Simulation summary

| Formula | Space group | Case | measured | Functional | Result |
|---|---|---|---|---|---|
| CaSc2In3 | No. 123 | - | - | PET-MAD-S 1.6 (machine-learned potential) | softest optical mode frequency at q = 0 (negative if unstable) 69.27 cm-1 |
| LiZnAs | No. 216 | at the lattice parameters of LiZnP | unstrained LiZnAs (F-43m): band gap 1.51 eV | PBEsol0 | calculated energy band gap 2.1 eV |
| LaLuV2O8 | No. 119 | (001) in-plane biaxial strain of +1%, no out-of-plane cell relaxation | - | r2SCAN | softest optical mode frequency at q = 0 (negative if unstable) 95.27 cm-1; direction-averaged optical dielectric constant 3.989; orientationally averaged refractive index in the long-wavelength limit 1.997; double refraction (ne − no) 0.198 |
| Se2S | No. 5 | under biaxial strain of +1% in the (010) plane | - | HSE06+D3 | softest optical mode frequency at q = 0 (negative if unstable) 83.80 cm-1 |